Simulation summary

monoclinic Zr6Mn7 in C2/m / r2SCAN meta-GGA / shear modulus μ: 54 GPa / Young's modulus: 133 GPa
parakeldyshite (Na2ZrSi2O7) / HSE06 hybrid DFT / calculated Eg^dir: 6.51 eV
orthorhombic Y2ZnS4 in Pnma / r²SCAN+rVV10 / net magnetization: 0.00 μ_B/atom
trigonal calcium perrhenate in P-3m1 / r²SCAN+rVV10 / V/N: 15.4 Å³ per atom
tetragonal Na2CuAl7 in P4mm / r²SCAN+rVV10 / shear modulus μ: 38 GPa / Young's modulus: 94 GPa
spinel Lu2MgS4, (1 0 0) surface plane / r²SCAN+rVV10 (remark: may be polar) / surface energy σ: 1.05 J/m²
orthorhombic KGe3As3 in Pnma / HSE06 hybrid DFT / calculated Eg^dir: 1.27 eV / bandgap calculated with spin–orbit coupling (SOC): 1.11 eV
tetragonal Ti4ZnAl5 in P4/m, (1 2 1) surface plane, slab: large / r2SCAN meta-GGA / r2SCAN-calculated hydrogen adsorption energy ΔE_H: -1.05 eV / ΔE_OH* (r2SCAN): -2.265 eV / ΔE(H*) − ΔE(OH*) computed with r2SCAN: 1.22 eV
RbLuW2O8 in P-3m1, neutral W vacancy, W-rich / r2SCAN meta-GGA / E_f: 12.56 eV
tetragonal BeGa2S4 in I-4 / r2SCAN meta-GGA / shear modulus μ: 40 GPa / Young's modulus: 98 GPa
tetragonal BaCu2Sb2 in P4/nmm, (1 1 0) surface plane / r2SCAN meta-GGA / surface energy σ: 0.62 J/m²
BaLa17Sc6O36 in P1 / r2SCAN meta-GGA (remark: the magnetic order is undecided) / maximum local magnetic moment: 0.11 μB / net magnetization: 0.01 T / unsigned degree of spin polarisation at EF: 58 %
monoclinic Ca2AgSbO6 in P2_1/m / r2SCAN meta-GGA / net magnetization: 0.00 μ_B/atom
Sb2F7 in P21/m / HSE06 hybrid DFT / calculated Eg^dir: 5.57 eV
rhombohedral BaSr4O5 in R-3m / HSE06 hybrid DFT / calculated bandgap energy: 4.24 eV
cubic magnesium monoxide in Fm-3m, Li interstitial defect / a hydrogen-like model (on r²SCAN's band mass) (remark: a hydrogen-like estimate) / donor CTL below the CB minimum: 0.05 eV / deepest defect energy level (above the VBM or below the CBM, whichever is closer): 0.05 eV